Crystal, Theory, Remark, Result
glassy As₂₆S₇₄, r²SCAN with HSE06's shift, "a learned potential made the glass; this method failed a lab check: Tauc gap, between like materials", calculated Tauc-plot optical bandgap 2.12 eV
glassy SiOxNy (O:N = 23:77), r²SCAN with HSE06's shift, a learned potential made the glass, calculated Tauc-plot optical bandgap 4.73 eV; n at 633 nm 1.930